- orthorhombic Na₂LiHgCl₅ (sodium lithium mercury chloride) (Cmc2₁): r²SCAN+rVV10 E_form -1.66 eV per atom
- Ag3Sn (Pm-3m): r2SCAN ⟨q_Bader⟩(Ag) -0.08 e, ⟨q_Bader⟩(Sn) 0.25 e
- cubic CsLa₃F₁₀ (cesium lanthanum fluoride) (Fm-3m): r2SCAN energy offset between the first and second valence bands 0.00 eV
- CsLiSnSe2 (C2/m): r²SCAN+rVV10 average volume of cesium atoms by Bader partitioning 39.7 Å^3, average volume of lithium atoms by Bader partitioning 3.6 Å^3, average volume of tin atoms by Bader partitioning 34.3 Å^3, average volume of selenium atoms by Bader partitioning 41.8 Å^3